Calculated properties

| crystal | system | functional | shortest Hf–O bond [Å] | maximum bond distance r_max(Hf–O) [Å] | d(Hf–N_ads) [Å] |
|---|---|---|---|---|---|
| hydroxylated m-HfO2(-111) with terminal and bridging OH coverages of 2.3 and 2.3 nm⁻² | surface Hf atom (bonded to 6 O, and to N of the adsorbate; 1.8 Å below the adsorbate-free surface's top heavy atom) beside intact adsorbed HNEtMe, surface coverage 0.76 nm⁻² | r2SCAN+rVV10 | 2.09 | 2.26 | 2.44 |